Q: What does r2SCAN give for STHs (O-O peroxide defect, q = +2) in a-In-Zn-O (In/Zn = 1/1) (on atoms within a few Å of an O site at the top of the valence band, originally bonded to Zn at 1.95 Å, Zn at 1.97 Å, Zn at 2.00 Å, In at 2.23 Å, Fermi level at the conduction band minimum, against the perfect film) (remark: a learned potential made the glass; not checked against measurements, and a related check on crystals missed; one site in one model; the holes would rather be in the valence band)?
A: The formation energy (charge +2) is 2.46 eV.

Q: What does RPBE//rev-vdW-DF2 give for cyclo[CH2CH2CH2CH2CH]* on Mo(110) (remark: the same calculation in rev-vdW-DF2 missed its lab check)?
A: The formation energy (against CH4(g) and H2(g)) is 4.76 eV.

Task: estimate the HISS result for interstitial O in non-crystalline In-Ga oxide of metal ratio In:Ga = 1:1 (at a site where it rests at charge 0 as a peroxide ion, with O bonded to Ga at 1.93 Å, Ga at 1.94 Å, and O bonded to Ga at 1.98 Å, In at 2.15 Å, Fermi level at the conduction band minimum, against ½O2) (remark: a learned potential made the glass; not checked against measurements, and a related check on crystals missed; one site in one model; includes a lasting rearrangement of the glass).
Answer: formation energy (charge -2) -2.30 eV

Q: What does rev-vdW-DF2 give for star-C4 adsorbed on Al-terminated Al3Ti(110) (star-C4: three bare carbon atoms around a fourth) (remark: this method missed its lab check)?
A: The formation energy (against CH4(g) and H2(g)) is 7.20 eV.